First-principles data

crystal & space group & theory & lowest optical phonon at the zone centre (negative if imaginary) [cm⁻¹] \\
\hline
In$_{2}$GaAs$_{3}$ & P3m1 & PBEsol & 29.14 \\
Pd5Pb7 & I4mm & SevenNet-l3i5 (machine-learned potential) & 28.06 \\